coherent, periodic (110) multilayer of perovskite-phase SrTiO3 and SrHfO3, P21 structure at zero stress, 3 + 1 cation planes per period, a ≤ b (pseudocubic) by DFT-LDA (remark: not checked against measurements; the cell is polar, so this may be a frozen ferroelectric's response; omits the quantum motion that keeps real SrTiO3 non-polar) => ionic polarization from formal charges 11.9 μC/cm²
t-ZrO2 (101) slab in vacuum (P42/nmc, 6 cation layers), Sm one cation layer below the outermost, 2 Sm-for-Zr substitution and 1 missing O per 45 Å² cell, nothing adsorbed, axes of the 3.6 × 3.6 × 5.2 Å cell by one-shot HSE06 on r2SCAN+rVV10 orbitals and geometries (remark: not checked against measurements; the k-mesh can miss a band edge; 4f levels left out) => ionisation energy (face near the dopants) 6.75 eV, ionisation energy (far face) 7.89 eV, electron affinity (face near the dopants) 1.55 eV, electron affinity (far face) 2.69 eV, theoretical band gap (counting any surface states) 5.2 eV
substitutional Ti on the Sc site at the Al3Sc(111)/Ru(0001) coincidence interface, one solute atom per 0.87 nm², with Ru strained 2.7% and 2.7% to fit a 3:13 surface-cell match at 16.1° rotation by DFT (PBEsol) (remark: not checked against measurements; an idealized interface, with no sites tried inside the Ru) => segregation energy from a substitutional site in bulk Al3Sc (negative if bound) (most stable site) -0.32 eV
CdTe:Na (F-43m, N_Na = 2.3×10²⁰ cm⁻³, 1.56% of Cd sites), without spin-orbit coupling, r2SCAN+rVV10 cell size and shape kept as before doping, periodically spaced neutral dopants by LAK on r2SCAN geometries (remark: not checked against measurements) => Fermi level below the valence band edge (undoped host with as many holes in rigid bands) 0.080 eV, density of states at the Fermi level (undoped host with as many holes in rigid bands) 4.3e+21 per eV per cm³
HfZrO4 in Pc, N on O's site next to Si on Hf's site, polar orthorhombic phase, Hf and Zr in alternate (001) planes, charge +3, on the O site with 2 Hf at 2.04 to 2.13 Å and 1 Zr at 2.17 Å, atom: O with 1 N at 1.47 Å, 1 Hf at 2.12 Å and 1 Zr at 2.35 Å, 1.5 Å from the defect by r2SCAN ΔSCF (remark: such values missed their lab check) => core-level O 1s binding-energy shift (relative to the same site in the perfect crystal) 2.21 eV, core-level O 1s binding-energy shift (relative to the mean over O's sites in the perfect crystal) 1.99 eV, initial-state part of the O 1s shift (relative to the same site in the perfect crystal) 2.11 eV, final-state (screening) part of the O 1s shift (relative to the same site in the perfect crystal) 0.10 eV
CH3CH2I* dissociation to CH3CHI* + H* at the (111) surface of platinum by optB88-vdW//rev-vdW-DF2 (remark: not checked against measurements) => reaction energy (each species adsorbed separately) -0.16 eV
amorphous mixed oxide of indium, gallium and zinc in the atomic proportions 2:1:1, O atom (bonded to 2 In and 1 Ga; to 3 In and 1 Ga without the defect; 3.19 Å from the defect) at an O vacancy (charge 0; the missing O was bonded to 1 In, 2 Ga and 1 Zn; nearest metals Ga at 1.6 Å, Ga at 1.6 Å, In at 2.2 Å, Zn at 2.4 Å and In at 3.7 Å) by r2SCAN meta-GGA (remark: not checked against measurements; a learned potential made the glass; with the core hole its sign may differ) => initial-state O 1s binding-energy shift (relative to its element's mean in the defect-free film) 0.11 eV, initial-state O 1s binding-energy shift (relative to the same atom without the defect) -0.04 eV
amorphous Ga2O3 (a-Ga2O3), Ga atom (bonded to 4 O; 3.62 Å from the defect) at an O vacancy holding one H (charge +1; as H on metal; the missing O was bonded to 3 Ga; nearest metals Ga at 1.9 Å, Ga at 2.0 Å, Ga at 2.4 Å, Ga at 2.8 Å and Ga at 3.6 Å) by r2SCAN meta-GGA (remark: such values missed their lab check; a learned potential made the glass) => quadrupole coupling C_Q of ⁷¹Ga 31.4 MHz, field-gradient asymmetry η 0.79
reaction Rh(EtCp)(cod)* → Rh(cod)* + (EtCp)* on Rh(100), cod: 1,5-cyclooctadiene by harmonic transition-state theory on optB88-vdW//rev-vdW-DF2 (remark: the same calculation in rev-vdW-DF2 missed its lab check on barriers; only an estimate, as no saddle converged) => log10 of the backward rate constant in s⁻¹ (300 °C, per site at unit coverages) -13.3, log10 of the reaction probability per collision from the gas (300 °C) 0.0
otherwise uncovered Si0.5Ge0.5(001)-2×1, commensurate with the silicon lattice at −2.0% strain, reaction PHC(CH3)3* → PC(CH3)3* + H* (decomposition of an adsorbed fragment; the group's H moves to a surface Ge atom that is three or more bonds from its site, and its P atom bonds to a surface Si atom that is two bonds from its site) at the two atoms of one dimer (Si-PHC(CH3)3 and Si-H), 2.36 nm² simulation cell by RPBE//r2SCAN+rVV10 (remark: not checked against measurements; one random arrangement of the alloy) => reaction energy -0.12 eV, reaction energy (to the product, at the best site found) -0.58 eV
stepped Al(100) surface with a single Ni adatom at a close-packed step by r2SCAN+rVV10 (remark: the adatom is metastable, as it's lower once it enters or rearranges the surface) => energy at the step's foot relative to the terrace -0.111 eV
decomposition of chemisorbed or physisorbed COOH to surface-bound CO2 and H on Al/Ru-terminated RuAl(110) by rev-vdW-DF2 (remark: not checked against measurements) => reaction energy (each species adsorbed separately) -0.28 eV
(101) surface of α-cristobalite SiO2 with 4.9 Q³ silanols per nm², reaction O-AlMe(OH)* + H2O → O-Al(OH)2* + CH4 (co-reactant's ligand exchange; following O-H* + AlMe3 → O-AlMe2* + CH4 and then O-AlMe2* + H2O → O-AlMe(OH)* + CH4; the grafted Al is bonded to one O and one OH of the surface), computational cell spanning 1.63 nm^2 by HSE06-D3(BJ)//r2SCAN+rVV10 with a CCSD(T) cluster correction (remark: not checked against measurements; includes a rearrangement of the surface) => adsorption energy before reaction (negative if bound) -1.03 eV
amorphous In-Ga-Zn oxide (In:Ga:Zn = 5:1:3), O atom (bonded to 2 In and 2 Zn; to 1 In and 2 Zn without the defect; 2.61 Å from the defect) at an O vacancy with one H 3.7 Å away (charge +1; as H on metal; the missing O was bonded to 3 In and 1 Zn; the metals nearest to the vacant site are Zn at 1.6 Å, In at 2.1 Å, In at 2.6 Å, Zn at 3.0 Å and In at 3.0 Å) by r2SCAN meta-GGA (remark: such values missed their lab check; a learned potential made the glass) => quadrupole coupling C_Q of ¹⁷O -2.18 MHz, field-gradient asymmetry η 0.64
Pca2_1 Hf0.5Zr0.5O2 (010) slab in vacuum (6 cation layers), polar axis c, Hf and Zr in alternate planes, 2×1 cell, bare, doped with 1 Si for Hf per 53 Å² cell, dopants in the middle layers by one-shot HSE06 on r2SCAN+rVV10 orbitals and geometries (remark: not checked against measurements; the k-mesh can miss a band edge) => ionisation energy (face with the higher vacuum level) 8.92 eV, ionisation energy (face with the lower vacuum level) 8.74 eV, electron affinity (face with the higher vacuum level) 3.82 eV, electron affinity (face with the lower vacuum level) 3.64 eV, theoretical band gap (counting any surface states) 5.1 eV
ZnO (zinc oxide) in #186, hexagonal wurtzite, uniaxial [0001] tension superimposed on a constant hydrostatic tensile preload of 2 GPa, other stresses relaxed, stress and strain zeroed after preloading by r2SCAN meta-GGA => volume change (at 1% tensile strain) 0.4 %, volume change (at 2.5% tensile strain) 1.0 %, volume change (at 5% tensile strain) 1.9 %, volume change (at 7.5% tensile strain) 2.9 %, volume change (at 10% tensile strain) 4.0 %, volume change (at 12.5% tensile strain) 5.6 %